crystal & case & theory & remark & result \\
\hline
GaAs (F-43m) at a substitutional P doping level of 3.4×10²⁰ cm⁻³ (As-site dopant fraction x = 1.56%) & periodic neutral impurities, r2SCAN lattice of the undoped host, spin-orbit coupling neglected & DFT-r2SCAN & not checked against measurements & shift of the valence band edge on doping (aligned at the host's cores) -0.006 eV; spectral weight kept by the valence band edge 100 %; share of the valence band edge on P 0.9 %; shift of the conduction band edge on doping (aligned at the host's cores) -0.002 eV; spectral weight kept by the conduction band edge 100 %; share of the conduction band edge on P 0.9 % \\
substitutionally I-doped w-CdSe (P6₃mc), I_Se at 2.78% site fraction of the Se sublattice, 4.9×10²⁰ cm⁻³ & periodic dopant array, charge state q = 0, cell fixed to the undoped r2SCAN+rVV10 lattice, no SOC & HSE06 on r2SCAN geometries & not checked against measurements & shift of the valence band edge on doping (aligned at the host's cores) -0.031 eV; spectral weight kept by the valence band edge 96 %; share of the valence band edge on I 0.7 %; shift of the conduction band edge on doping (aligned at the host's cores) -0.065 eV; spectral weight kept by the conduction band edge 99 %; share of the conduction band edge on I 0.8 % \\
MgZnO2 (Pmc21) with Si on 12.5% of the Zn sites (2.6×10²¹ cm⁻³) & ordered alloy, periodic array of neutral dopants, at the undoped r2SCAN lattice, site symmetry m, no spin-orbit coupling & DFT-r2SCAN & not checked against measurements; the host is distorted throughout the cell & shift of the valence band edge on doping (aligned at the host's cores) -0.129 eV; spectral weight kept by the valence band edge 56 %; share of the valence band edge on Si 0.1 % \\
CdTe (F-43m) with In on 3.12% of the Cd sites (4.5×10²⁰ cm⁻³) & periodic array of neutral dopants, at the undoped r2SCAN+rVV10 lattice, no spin-orbit coupling & TASK on r2SCAN geometries & not checked against measurements; its carriers are neither clearly free nor bound & shift of the valence band edge on doping (aligned at the host's cores) -0.011 eV; spectral weight kept by the valence band edge 100 %; share of the valence band edge on In 0.2 %; spin splitting of the valence band edge (minority minus majority) 0.011 eV \\